DFT results

Calculations on monoclinic Al3 As2 Ga5 Sb6 [Pm] (uniaxial strain ∥ [010]: +1.6%) with DFT-PBEsol yield a longest distance from As to its first shell of neighbours of 2.551 Å and a mean transverse strain of -0.427 %. Calculations on GaAl2AsSb2 [Imm2] (at 3 GPa) with DFT-PBEsol yield a longest distance from As to its first shell of neighbours of 2.471 Å and a change in volume of -4.565 %. Calculations on monoclinic Al2 As5 Ga2 In1 [Cm] (uniaxial strain ∥ [010]: -2%) with DFT-PBE yield a longest distance from As to its first shell of neighbours of 2.657 Å and a mean transverse strain of 0.477 %. Calculations on monoclinic copper diarsenate [C2] (biaxial ε$_∥$ = +1%, (100) plane) with DFT-PBE (remark: not the ground state) yield a longest distance from As to its first shell of neighbours of 1.768 Å and a strain normal to the (100) plane of -0.562 %.